Computed values

interstitially incorporated Pd in amorphous Mo2C (relaxation started from the biggest holes in the network, averaged over sites) was studied in PBEsol on r2SCAN geometries (remark: not checked against measurements; a learned potential made the glass), where its solution energy referenced to bulk Pd equals 1.27 eV.
Within optB88-vdW//rev-vdW-DF2, the reaction HfHCp(NH)Cl* → HfCp(NH)Cl* + H* on Hf/N-terminated HfN(100) (remark: this method puts whole depositions too far uphill) is found to have a ΔE_rxn (species adsorbed separately) of 0.45 eV.